Calculated properties

Crystal	Space group	System	Functional	Computed energy band gap [eV]
Pb₅Se₄Te (001)	I4/mmm, No. 139	15.4 Å slab	HSE06	0.80
MgSn₂O₃	Pmm2, No. 25	2D sheet, thickness 1 layer	r2SCAN+D3(BJ)	2.98
Sr₂CaPbSe₄	P2/m, No. 10	-	HSE06	2.92
ZrW₂MoSe₇S	Pm, No. 6	-	HSE06+D3(BJ)	0.00